Within r²SCAN, monoclinic Ni7Hf2 (C2/m, No. 12) (remark: metallic, and in good metals electrons carry most of the heat) is found to have a B/G of 2.43, a vl of 5.31 km s⁻¹, a S-wave velocity VS of 2.74 km s⁻¹, an average sound speed v_avg of 3.07 km s⁻¹, a Debye temperature TD of 394 K and a minimal lattice thermal conductivity (k_min) of 1.1 W m⁻¹ K⁻¹.
Within r²SCAN, orthorhombic AuPd5Mg6 (Cmmm, No. 65) is found to have a L* of 84, an a* of 5, a yellowness (b*) of 11 and a CIELAB chroma C* of 12.
Mg3IrAg2In3 (P-62m) was studied in r²SCAN, where its formation enthalpy equals -0.22 eV per atom.
Within r2SCAN+rVV10, rhombohedral SnPbLi2I6 (R3, No. 146) is found to have a first-neighbor distance r(Li–I) of 2.93 Å, a first-neighbor distance r(Sn–I) of 3.12 Å and a first-neighbor distance r(Pb–I) of 3.20 Å.
Within r²SCAN, cubic VSi (P2_13, No. 198) (remark: metallic, and in good metals electrons carry most of the heat) is found to have an electronic part of the thermal conductivity at 300 K derived from the electrical resistivity via the W–F law of 25 W m⁻¹ K⁻¹, a B/G of 2.22, a vl of 7.77 km s⁻¹, a S-wave velocity VS of 4.13 km s⁻¹, an average sound speed v_avg of 4.61 km s⁻¹, a Debye temperature TD of 583 K and a minimal lattice thermal conductivity (k_min) of 1.6 W m⁻¹ K⁻¹.
tetragonal Ga2VTi (P4/mmm, No. 123) was studied in r²SCAN, where its absorption cross section per unit volume of a small sphere in water from 400 to 700 nm equals 14 μm²/μm³ and its absorption cross section per unit volume of a small sphere in water from 700 to 1350 nm equals 5.6 μm²/μm³.
tetragonal Fe2SmGe2 (I4/mmm, No. 139) was studied in r²SCAN, where its μ_net without 4f moments equals 5.31 μB per formula unit, its magnetization μ₀M without 4f moments equals 0.72 T and its Fermi-level spin polarization in percent (4f moments excluded) equals -14.
Within r²SCAN, orthorhombic Pt4HfSc3 (Pmmm, No. 47) is found to have a worst-axis resistivity scaling figure of merit ρ0 × λ of 12.1 ×10⁻¹⁶ Ω m².
Within r²SCAN, CaCo5Zn7 (Imm2) is found to have a magnetic moment on the calcium atom of -0.06 Bohr magnetons.
Within r2SCAN+rVV10, triclinic C24H22N8O8Zn (P-1, No. 2) is found to have an electric field gradient Vzz at Zn of -7.72 ×10²¹ V/m², an asymmetry parameter η of the Zn EFG tensor of 0.72, an absolute value of the nuclear quadrupole coupling constant of zinc of 22.8 MHz and a highest-frequency Zn NQR line of 6.31 MHz.
Within r²SCAN, hexagonal PbAgLa (P6_3mc, No. 186) is found to have an elastic stiffness C11 of 117 GPa, an elastic stiffness C12 of 55.7 GPa, an elastic stiffness C13 of 37.4 GPa, an elastic stiffness C33 of 83.3 GPa and an elastic stiffness C44 of 41.3 GPa.
Within r2SCAN+rVV10, KTlBi (C2/m) is found to have a formation enthalpy of -0.33 eV per atom.